Calculated properties

HSE06 hybrid DFT run on Be2CuScTe4 (I-42m) finished: calculated band gap = 2.01 eV
HISS run on NbMo7 (Cmmm) finished: calculated band gap = 0.00 eV
HISS run on SnGe4Pb (Imm2), at a pressure of 3 GPa finished: calculated band gap = 0.00 eV
HSE06 hybrid DFT run on PbO2 (Pnnm) finished: calculated band gap = 0.28 eV [measured: PbO2 (β, P42/mnm): optical gap 1.7 eV]
BEEF-vdW run on Cd6Zn2SSe7 (P3m1) finished: calculated band gap = 0.57 eV
DD-PBE0 run on Cd5HgZn2S8 (P3m1), constrained to the Cd5HgZn2Se8 lattice finished: calculated band gap = 1.54 eV
SCAN0 run on Sr2SnO2SeS (Cm), +1% (100) biaxial strain finished: calculated band gap = 4.01 eV
HISS run on Be2Cd2SeTe3 (Fmm2) finished: calculated band gap = 2.52 eV
MVS run on BaPd2Sn2 (C2/m) finished: calculated band gap = 0.00 eV
DFT (PBEsol) run on SnC (tin carbide) (P42/mnm) finished: calculated band gap = 1.03 eV
PBEsol+D3(BJ) run on InGa3N2As2 (P3m1) finished: calculated band gap = 0.00 eV
HISS run on titanite-type CaGe2O5 (C2/c) finished: calculated band gap = 5.73 eV